Simulation summary

[r2SCAN meta-GGA] Ti2Ta3Ge3 (No. 193), neutral antisite Ti on the Ta sublattice (TiTa), simulation box of 32 atoms (remark: doubtful: the cells may differ in a second way, such as a distortion that only some of them made, so their differences needn't come from the stated change): greatest distance moved by any host atom = 0.225 Å
[r2SCAN+D3(BJ)] Nb2MoSe6 (No. 2), neutral Nb self-interstitial (Nb_i), simulation box of 36 atoms: greatest distance moved by any host atom = 0.277 Å
[r2SCAN meta-GGA] Ti2SbS (No. 160), neutral Sb self-interstitial (Sb_i), simulation box of 52 atoms: greatest distance moved by any host atom = 0.650 Å
[r2SCAN+rVV10] V2ReMoS8 (No. 25), neutral H interstitial (H_i), simulation box of 24 atoms: greatest distance moved by any host atom = 0.164 Å
[r2SCAN+D3(BJ)] Hf4S3Se4Te (No. 6), neutral Li interstitial (Li_i), simulation box of 24 atoms: greatest distance moved by any host atom = 0.116 Å
[DFT (PBEsol)] W2MnB2 (No. 127), neutral O interstitial (O_i), simulation box of 30 atoms (remark: not the ground state; doubtful): greatest distance moved by any host atom = 0.267 Å
[r2SCAN meta-GGA] Pt2AgTe3 (No. 164), neutral Te self-interstitial (Te_i), simulation box of 36 atoms (remark: doubtful: a label or description may not fit the structure that was computed): greatest distance moved by any host atom = 3.126 Å
[DFT (PBEsol)] ScGaO3 (No. 194), neutral H interstitial (H_i), simulation box of 30 atoms: greatest distance moved by any host atom = 0.498 Å
[r2SCAN meta-GGA] Al8PAs3Sb4 (No. 5), neutral F interstitial (F_i), simulation box of 32 atoms: greatest distance moved by any host atom = 0.352 Å
[r2SCAN meta-GGA] Si5C3 (No. 121), neutral Si self-interstitial (Si_i), simulation box of 32 atoms: greatest distance moved by any host atom = 1.103 Å
[r2SCAN meta-GGA] TlMnVBr6 (P312), neutral V interstitial, 27-atom cell: greatest distance moved by any host atom = 1.483 Å
[r2SCAN meta-GGA] InGa4NAs4 (No. 8), neutral antisite As on the Ga sublattice (AsGa) (site 4 of 4), simulation box of 30 atoms (remark: doubtful: the k-mesh, or the interpolation on it, may be too coarse): greatest distance moved by any host atom = 0.118 Å
[r2SCAN meta-GGA] AlB2P3 (No. 156), neutral antisite Al on the P sublattice (AlP) (site 4 of 6), simulation box of 36 atoms: greatest distance moved by any host atom = 0.611 Å
[r2SCAN meta-GGA] In8P3As5 (R3m), neutral O interstitial, 48-atom cell: greatest distance moved by any host atom = 0.644 Å
[r2SCAN meta-GGA] Ag2CuAl2 (No. 166), neutral Cu self-interstitial (Cu_i), simulation box of 35 atoms (remark: doubtful: the cells may differ in a second way, such as a distortion that only some of them made, so their differences needn't come from the stated change): greatest distance moved by any host atom = 1.928 Å
[r2SCAN meta-GGA] ZrTiV2Si8 (No. 1), neutral N interstitial (N_i), simulation box of 36 atoms: greatest distance moved by any host atom = 0.297 Å
[r2SCAN meta-GGA] SrY2Te4 (No. 10), neutral H interstitial (H_i), simulation box of 28 atoms: greatest distance moved by any host atom = 0.405 Å
[r2SCAN meta-GGA] PdAu2Sn2 (No. 15), neutral Pd self-interstitial (Pd_i), simulation box of 30 atoms: greatest distance moved by any host atom = 0.633 Å
[DFT (PBEsol)] MgFe2P2O8 (No. 1), neutral O vacancy defect (VO) (site 7 of 8), simulation box of 26 atoms: greatest distance moved by any host atom = 0.188 Å
[r2SCAN meta-GGA] Sr8AuAs5 (I-4), neutral C interstitial, 28-atom cell: greatest distance moved by any host atom = 0.462 Å
[r2SCAN meta-GGA] CuTi2O5 (No. 15), neutral Ti self-interstitial (Ti_i), simulation box of 32 atoms: greatest distance moved by any host atom = 2.165 Å
[r2SCAN meta-GGA] Hf2Rh6C (No. 225), neutral O interstitial (O_i), simulation box of 36 atoms: greatest distance moved by any host atom = 0.179 Å
[r2SCAN meta-GGA] La2Pt3AuAl4 (No. 115), neutral La self-interstitial (La_i), simulation box of 40 atoms: greatest distance moved by any host atom = 2.606 Å
[DFT (PBEsol)] ZrTaC2 (No. 12), neutral C self-interstitial (C_i), simulation box of 32 atoms: greatest distance moved by any host atom = 0.331 Å